First-principles data

(11-20) Cd2SSe surface (P3m1, no. 156), 4.2-Å-thick slab by MS2 -> electron affinity 3.64 eV